Simulation summary

[TASK] GeHfO8Ti2 (Immm): computed lowest direct band-gap energy E_dir = 2.756 eV